At the rev-vdW-DF2 level, Bi₃Te₂Se in P3̄m1, No. 164 shows a V/N of 33 Å^3/atom.

At the r2SCAN level, MgRh₂Sb in Fm3̄m, No. 225 shows a V/N of 16 Å^3/atom.